Computed values

[PBEsol on rescaled r²SCAN geometries] Nb (Im-3m), isolated 1.17 nm thick (110) slab, 5 atomic layers thick, top surface covered by an ordered oxygen overlayer at 6.4 atoms nm⁻² (remark: not checked against measurements): adsorption energy per O atom relative to ½ O2 (negative = bound, no ZPE) = -4.52 eV